- RbNaSnO3 (space group C2/c, #15): r2SCAN shifted to the HSE06 gap long-wavelength limit of the optical refractive index n_∞ 1.73, high-frequency relative permittivity 2.99, index of refraction n for 589 nm light 1.76, long-wavelength birefringence 0.044, birefringence at a wavelength of 589 nm 0.049, Abbe number V_d 31
- C17H10BrNO3 (space group P-1, #2): r2SCAN+rVV10 shifted to the HSE06 gap long-wavelength limit of the optical refractive index n_∞ 1.92, high-frequency relative permittivity 3.68, index of refraction n for 589 nm light 2.02, long-wavelength birefringence 0.379, birefringence at a wavelength of 589 nm 0.481, Abbe number V_d 10
- RbCuMnTe2 (space group I-4m2, #119): r2SCAN+rVV10 shifted to the HSE06 gap long-wavelength limit of the optical refractive index n_∞ 2.53, high-frequency relative permittivity 6.41, index of refraction n for 589 nm light 2.78, long-wavelength birefringence 0.119, birefringence at a wavelength of 589 nm 0.188, threshold energy for direct absorption of 1 per micrometer 2.62 eV
- C5H7N5O6 (space group P-1, #2): r2SCAN+rVV10 shifted to the HSE06 gap long-wavelength limit of the optical refractive index n_∞ 1.76, high-frequency relative permittivity 3.10, index of refraction n for 589 nm light 1.80, long-wavelength birefringence 0.479, birefringence at a wavelength of 589 nm 0.529, Abbe number V_d 25
- AgBSe2 (space group Cm): r2SCAN+rVV10 shifted to the HSE06 gap long-wavelength limit of the optical refractive index n_∞ 2.50, high-frequency relative permittivity 6.26, index of refraction n for 589 nm light 2.84, long-wavelength birefringence 0.232, birefringence at a wavelength of 589 nm 0.292, threshold energy for direct absorption of 1 per micrometer 1.88 eV
- kermesite (antimony oxysulfide): r2SCAN+rVV10 shifted to the HSE06 gap long-wavelength limit of the optical refractive index n_∞ 2.85, high-frequency relative permittivity 8.12, index of refraction n for 589 nm light 3.19, long-wavelength birefringence 0.231, birefringence at a wavelength of 589 nm 0.266, threshold energy for direct absorption of 1 per micrometer 2.28 eV; vs experiment: refractive index = 2.75 (kermesite, at 589 nm, anisotropic crystal)
- KCoBr2F (space group P21/m, #11): r2SCAN+U+rVV10 shifted to the HSE06 gap long-wavelength limit of the optical refractive index n_∞ 1.78, high-frequency relative permittivity 3.18, index of refraction n for 589 nm light 1.82, long-wavelength birefringence 0.085, birefringence at a wavelength of 589 nm 0.097, Abbe number V_d 31
- C3H3O2N4I (space group P-1): r2SCAN+rVV10 shifted to the HSE06 gap long-wavelength limit of the optical refractive index n_∞ 1.87, high-frequency relative permittivity 3.50, index of refraction n for 589 nm light 1.94, long-wavelength birefringence 0.536, birefringence at a wavelength of 589 nm 0.617, Abbe number V_d 14
- CsTl2NbF8 (space group P2/m): r2SCAN shifted to the HSE06 gap long-wavelength limit of the optical refractive index n_∞ 1.61, high-frequency relative permittivity 2.60, index of refraction n for 589 nm light 1.64, long-wavelength birefringence 0.043, birefringence at a wavelength of 589 nm 0.046, Abbe number V_d 29
- MgCdGe2O6 (space group C2/c): r2SCAN shifted to the HSE06 gap long-wavelength limit of the optical refractive index n_∞ 1.81, high-frequency relative permittivity 3.28, index of refraction n for 589 nm light 1.84, long-wavelength birefringence 0.031, birefringence at a wavelength of 589 nm 0.029, Abbe number V_d 39
- Ni6OF11 (space group P1): r2SCAN+U shifted to the HSE06 gap long-wavelength limit of the optical refractive index n_∞ 1.62, high-frequency relative permittivity 2.61, index of refraction n for 589 nm light 1.65, long-wavelength birefringence 0.089, birefringence at a wavelength of 589 nm 0.119, Abbe number V_d 21
- NaLiS (space group P4/nmm, #129): r2SCAN shifted to the HSE06 gap long-wavelength limit of the optical refractive index n_∞ 1.94, high-frequency relative permittivity 3.75, index of refraction n for 589 nm light 2.00, long-wavelength birefringence 0.018, birefringence at a wavelength of 589 nm 0.021, Abbe number V_d 22
- CuGa2(SeO3)4 (space group P21/c, #14): r2SCAN+rVV10 shifted to the HSE06 gap long-wavelength limit of the optical refractive index n_∞ 1.82, high-frequency relative permittivity 3.32, index of refraction n for 589 nm light 1.85, long-wavelength birefringence 0.033, birefringence at a wavelength of 589 nm 0.037, Abbe number V_d 44
- BiMgS2Br (space group C2/m, #12): r2SCAN shifted to the HSE06 gap long-wavelength limit of the optical refractive index n_∞ 2.58, high-frequency relative permittivity 6.66, index of refraction n for 589 nm light 2.78, long-wavelength birefringence 0.220, birefringence at a wavelength of 589 nm 0.299, Abbe number V_d 10
- TlEuW2O8 (space group C2/c): r2SCAN shifted to the HSE06 gap long-wavelength limit of the optical refractive index n_∞ 2.14, high-frequency relative permittivity 4.59, index of refraction n for 589 nm light 2.22, long-wavelength birefringence 0.079, birefringence at a wavelength of 589 nm 0.108, threshold energy for direct absorption of 1 per micrometer 2.77 eV
- LaBi2O4I (space group P4/mmm, #123): r2SCAN shifted to the HSE06 gap long-wavelength limit of the optical refractive index n_∞ 2.43, high-frequency relative permittivity 5.90, index of refraction n for 589 nm light 2.60, long-wavelength birefringence 0.158, birefringence at a wavelength of 589 nm 0.226, threshold energy for direct absorption of 1 per micrometer 2.45 eV
- K3TbGe3O8(OH)2 (space group Pnma): r2SCAN shifted to the HSE06 gap long-wavelength limit of the optical refractive index n_∞ 1.63, high-frequency relative permittivity 2.67, index of refraction n for 589 nm light 1.65, long-wavelength birefringence 0.036, birefringence at a wavelength of 589 nm 0.038, Abbe number V_d 52
- NaLi2BiBr6 (space group R3, #146): r2SCAN+rVV10 shifted to the HSE06 gap long-wavelength limit of the optical refractive index n_∞ 2.03, high-frequency relative permittivity 4.13, index of refraction n for 589 nm light 2.12, long-wavelength birefringence 0.027, birefringence at a wavelength of 589 nm 0.033, Abbe number V_d 16
- Tl2HgCl3F (space group Immm, #71): r2SCAN+rVV10 shifted to the HSE06 gap long-wavelength limit of the optical refractive index n_∞ 2.05, high-frequency relative permittivity 4.20, index of refraction n for 589 nm light 2.13, long-wavelength birefringence 0.127, birefringence at a wavelength of 589 nm 0.158, Abbe number V_d 17
- RaPdCl6 (space group R-3m, #166): r2SCAN+rVV10 shifted to the HSE06 gap long-wavelength limit of the optical refractive index n_∞ 2.32, high-frequency relative permittivity 5.36, index of refraction n for 589 nm light 2.76, long-wavelength birefringence 0.157, birefringence at a wavelength of 589 nm 0.275, threshold energy for direct absorption of 1 per micrometer 2.25 eV
- GdScGe2O7 (space group C2): r2SCAN shifted to the HSE06 gap long-wavelength limit of the optical refractive index n_∞ 1.82, high-frequency relative permittivity 3.33, index of refraction n for 589 nm light 1.85, long-wavelength birefringence 0.047, birefringence at a wavelength of 589 nm 0.049, Abbe number V_d 48
- SrLa2ZnO5 (space group I4/mcm, #140): r2SCAN shifted to the HSE06 gap long-wavelength limit of the optical refractive index n_∞ 2.01, high-frequency relative permittivity 4.04, index of refraction n for 589 nm light 2.05, long-wavelength birefringence 0.028, birefringence at a wavelength of 589 nm 0.030, Abbe number V_d 38
- AuO(OH) (space group P-1): r2SCAN shifted to the HSE06 gap long-wavelength limit of the optical refractive index n_∞ 2.24, high-frequency relative permittivity 5.04, index of refraction n for 589 nm light 2.36, long-wavelength birefringence 0.326, birefringence at a wavelength of 589 nm 0.383, threshold energy for direct absorption of 1 per micrometer 2.78 eV
- LaY2N3 (space group C2/m, #12): r2SCAN shifted to the HSE06 gap long-wavelength limit of the optical refractive index n_∞ 2.98, high-frequency relative permittivity 8.89, index of refraction n for 589 nm light 2.82, long-wavelength birefringence 0.021, birefringence at a wavelength of 589 nm 0.033, threshold energy for direct absorption of 1 per micrometer 1.19 eV
- Zr2Ru3Bi2 (space group R3m, #160): r2SCAN shifted to the HSE06 gap + spin-orbit coupling long-wavelength limit of the optical refractive index n_∞ 5.07, high-frequency relative permittivity 25.7, index of refraction n for 589 nm light 4.61, long-wavelength birefringence 0.107, birefringence at a wavelength of 589 nm 0.315, threshold energy for direct absorption of 1 per micrometer 0.78 eV
- Ba3Rh(BO3)3 (space group R-3): r2SCAN shifted to the HSE06 gap long-wavelength limit of the optical refractive index n_∞ 1.88, high-frequency relative permittivity 3.53, index of refraction n for 589 nm light 1.91, long-wavelength birefringence 0.072, birefringence at a wavelength of 589 nm 0.088, Abbe number V_d 34
- Na2PmSmS4 (space group P2/m, #10): r2SCAN shifted to the HSE06 gap long-wavelength limit of the optical refractive index n_∞ 2.24, high-frequency relative permittivity 5.01, index of refraction n for 589 nm light 2.36, long-wavelength birefringence 0.123, birefringence at a wavelength of 589 nm 0.153, Abbe number V_d 14
- Na3PO3S (space group R3c, #161): r2SCAN shifted to the HSE06 gap long-wavelength limit of the optical refractive index n_∞ 1.67, high-frequency relative permittivity 2.79, index of refraction n for 589 nm light 1.69, long-wavelength birefringence 0.091, birefringence at a wavelength of 589 nm 0.099, Abbe number V_d 41
- CsNa2SbBr6 (space group R3, #146): r2SCAN shifted to the HSE06 gap + spin-orbit coupling long-wavelength limit of the optical refractive index n_∞ 1.96, high-frequency relative permittivity 3.83, index of refraction n for 589 nm light 2.06, long-wavelength birefringence 0.001, birefringence at a wavelength of 589 nm 0.007, Abbe number V_d 12
- AgI4 (space group P1, #1): r2SCAN+rVV10 shifted to the HSE06 gap long-wavelength limit of the optical refractive index n_∞ 2.77, high-frequency relative permittivity 7.65, index of refraction n for 589 nm light 3.78, long-wavelength birefringence 1.340, birefringence at a wavelength of 589 nm 2.620, threshold energy for direct absorption of 1 per micrometer 1.98 eV
- Rb3Pr2YSe6 (space group C2/m, #12): r2SCAN+rVV10 shifted to the HSE06 gap long-wavelength limit of the optical refractive index n_∞ 2.27, high-frequency relative permittivity 5.13, index of refraction n for 589 nm light 2.42, long-wavelength birefringence 0.118, birefringence at a wavelength of 589 nm 0.165, Abbe number V_d 10
- NaGe3P3 (space group Pmc21): r2SCAN shifted to the HSE06 gap long-wavelength limit of the optical refractive index n_∞ 3.00, high-frequency relative permittivity 9.03, index of refraction n for 589 nm light 3.44, long-wavelength birefringence 0.177, birefringence at a wavelength of 589 nm 0.157, threshold energy for direct absorption of 1 per micrometer 2.21 eV